Simulation summary

scheelite-type MoO$_{4}$Sr (I4$_{1}$/a, #88), on the r2SCAN structure
functional: HSE06 with spin-orbit coupling
calculated bandgap: 5.2 eV

In$_{2}$Te$_{3}$ (Imm2, #44), on the r2SCAN+rVV10 structure
functional: G0W0@r2SCAN
calculated bandgap: 1.2 eV
expt.: In2Te3 (α, F-43m): band gap = 1.2 eV (0 K)

K2Mg(CO3)2 (R-3m)
functional: revPBE+D3
calculated bandgap: 4.2 eV

Ag$_{2}$BaS$_{4}$Sn (I222, #23)
functional: PBE0
calculated bandgap: 2.1 eV
expt.: band gap = 1.88 eV (orthorhombic, single crystal)